Simulation summary

## β-Si3N4 (space group P63/m, No. 176), Si-on-N antisite defect (Si(N)), charge +2, spin 1/2, on the N site with 3 Si at a mean 1.73 Å, about C1 symmetry, nucleus: Si with 1 N at 1.88 Å and 3 Si at 2.21 to 2.33 Å, part of the defect and with the most spin
HSE06 results
local spin population from Voronoi analysis: 0.330 electrons
local s-channel spin population (PAW-sphere projection): 0.001 electrons
p contribution to the site's PAW-sphere spin magnetisation: 0.170 electrons
atomic d spin population ρ_d (PAW sphere): 0.012 electrons

## low quartz (SiO2), substitutional Cu impurity at the Si site (Cu(Si)), charge 0, spin 3/2, about C2 symmetry, nucleus: Si with 4 O at 1.61 to 1.63 Å, 3.11 Å from the atom with the most spin, mean of 2 alike, the higher in isotropic coupling's size of 2 such
r²SCAN on HSE06 geometries results
local spin population from Voronoi analysis: 0.004 electrons